a-TiO2 slab with 4.1 surface OH per nm², reaction O-H* + MoO2Cl2 → O-MoO2Cl* + HCl at a full inhibitor layer of butylphosphonic acid (bound by BuPO3H2 + OH* → PC4H10O3* + H2O; 3.4 per nm²), 1.46 nm² surface unit cell, gas-phase pressure of 10 Pa | transition-state theory on ωB97M-V//r2SCAN+rVV10 (remark: not checked against measurements; a higher saddle may lie on the way; an unconfirmed saddle; one patch of a glass that a learned potential made; with estimated vibrations) | log10 of the first-order rate constant for reaction of the adsorbed species, in s⁻¹, at 400 °C: -8.6
gas-phase dissociation SiH2(NEtMe)⁻ → SiH2⁻ + NEtMe | ωB97M-V//ωB97X-D3(BJ) (remark: not checked against measurements) | ΔE of dissociation at 0 K: 3.03 eV
gaseous IrMeCl3⁺, singlet, cation of: trichloro(methyl)iridium | ωB97X-D3(BJ) | Hirshfeld charge on Ir: 0.50 e | methyl ligand Hirshfeld charge q(Me): 0.17 e | partial charge per Cl atom (Hirshfeld): 0.11 e
wurtzite GaN with Mg on 8.33% of the cation sites and Zr on 8.33% of the cation sites, stress-free, one quasi-random Ga40Mg4Zr4N48 cell | PBEsol (remark: not checked against measurements) | squared thickness-mode coupling factor k_t²: 4.2 %